First-principles data

amorphous In-Ga-Zn-O (In:Ga:Zn = 1:3:2), In atom (with a share of the trapped electrons; neighbours O at 2.06, 2.17, 2.24 and 2.43 Å; nearest metal Ga at 2.57 Å; 4.96 Å from the defect) at an O vacancy holding one H (charge -1; as H on metal; the missing O was bonded to 2 Ga and 1 Zn; nearest metals Zn at 1.9 Å, Ga at 2.0 Å, Ga at 2.7 Å, Ga at 3.2 Å and In at 3.4 Å) by HSE06 ΔSCF on r2SCAN geometries (remark: not checked against measurements; a learned potential made the glass; metals trap two of the electrons, and in HSE06 such forms are almost never as stable as charge +1; without the cell's charged background, about 0.2 eV higher per unit of positive charge) → core-level In 3d binding-energy shift (relative to its element's mean in the defect-free film) -0.59 eV
isolated Co adatom on Mo(110) with 25% W in the top layer by RPBE (remark: not checked against measurements; functionals disagree on its spin; the added element's arrangement is assumed) → hopping diffusion barrier in the easiest direction 0.558 eV
gaseous IrOBr4⁺, singlet, rearranged, cation of: tetrabromooxoiridium by B2GP-PLYP-D3(BJ)//ωB97X-D3(BJ) → electronic energy of the triplet relative to the singlet 0.59 eV
corundum (Al<sub>2</sub>O<sub>3</sub>), C-vacancy pair (C<sub>O</sub>–Vac<sub>O</sub>), in its lowest form at each charge by DD-r2SCAN (remark: its two charges lie on unlike sites or axes; not checked against measurements) → transition level above valence band (+2/+1) 3.80 eV, pressure coefficient of the transition level's height above the valence band (+2/+1) 21 meV/GPa, pressure coefficient of the transition level's depth below the conduction band (+2/+1) 30 meV/GPa
interstitial Bi atom in organosilicate glass (SiCOH) with 25% CH<sub>2</sub> bridges, charge +3, mean over cells' lowest sites by DFT-r2SCAN (remark: the glass is a bond-switching model) → Bader charge of Bi 1.96 e, net spin moment 0 μB
Ru(0001)/a-SiO<sub>2</sub>/Ru(0001) stack with 1.1 extra O atoms per nm², Ru atom (bonded to 12 Ru at 2.63 to 2.72 Å; 4.2 Å into the electrode from the electrode's outer plane) in a stack by r2SCAN ΔSCF (remark: atoms' shifts narrowly missed their lab check; one small model of the interface) → difference of the Ru 3d binding energy from that of gaseous RuO4 (the solid's counted from the Fermi level, and the gas's from the vacuum level) -15.11 eV, core-level Ru 3d binding-energy shift (relative to the mean line inside the electrode) 0.01 eV
tetragonal (P42/nmc) phase of Hf<sub>0.25</sub>Zr<sub>0.75</sub>O<sub>2</sub> doped with Y on 12.5% of cation sites, with 3.12% of the O sites vacant for charge compensation, stress-free, one quasi-random Zr21Hf7Y4O62 cell by DFT-r2SCAN (remark: not checked against measurements; the tetragonal cell is distorted, and is tetragonal only on average) → computed band gap (counting any defect levels) 4.46 eV
scission of a ring bond in cyclo[C(C)CCHCHCHCH]*, yielding CCHCHCHCHCC*, on Ru(10-15) by harmonic transition-state theory on RPBE//rev-vdW-DF2 → log10 of the forward rate constant in s⁻¹ (200 °C) 4.7, log10 of the forward rate constant in s⁻¹ (300 °C) 6.2, log10 of the forward rate constant in s⁻¹ (400 °C) 7.3, log10 of the backward rate constant in s⁻¹ (300 °C) 5.9
clean TiN(100) surface, O atom (bonded to Ti of the surface) of reacted N2O (split into N2 (on Ti) and O (on Ti)), coverage 0.86 per nm² by RPBE ΔSCF on r2SCAN+rVV10 geometries (remark: not checked against measurements; other products may be lower) → core-level O 1s binding-energy shift (relative to O bonded to N in gaseous N2O, after adding the adsorbate-free surface's work function) -10.05 eV
the reaction 2 MoOCl4(g) + 7/4 Si2H6(g) → MoSi2(s) + MoO2Cl2(g) + 3/2 SiCl4(g) + 21/4 H2(g) by CCSD(T) with measured sublimation enthalpies and rev-vdW-DF2's formation energy of the solid → reaction enthalpy at 298 K -8.08 eV
CH3CH2CH2 adsorbed on Si-terminated IrSi(011) (axes b < a < c) by r2SCAN+rVV10//rev-vdW-DF2 (remark: the same calculation in rev-vdW-DF2 missed its lab check) → formation energy (against CH4(g) and H2(g)) 0.96 eV
hydrolysis of In(OH)<sub>2</sub>(H<sub>2</sub>O)–OIn(OH)<sub>2</sub>(H<sub>2</sub>O) (a cluster mimicking In<sub>2</sub>O<sub>3</sub>) at the In–O bond promoted by NH<sub>3</sub>(aq), 3 further explicit waters, etchant at 1 mol/L, hydrolysis by ωB97M-V/C-PCM//B3LYP-D4 (remark: this method missed its lab check; the metal has fewer neighbors than in many solids, so may react far more easily than its film; the metal may hold too few waters; ωB97M-V's barriers on metals are below measured ones; forms with a further bridge, which can be much lower, were left out) → Gibbs energy barrier at 25 °C (largest rise from the reactants or any minimum reached first) 43.2 kJ/mol, log10 of the Eyring rate per bond in s⁻¹ (25 °C, 1 mol/L of etchant) 5.2